Calculated properties

[HSE] interstitial O in a stack with an a-HfO₂ dielectric, TiN(111) top and bottom electrodes and 5.2 extra O per nm², 2.5 Å inside the electrode from interface 1, 8.6×10¹³ per cm² (remark: one site in one model; only metastable here; run without spin): Bader charge on O = -1.25 e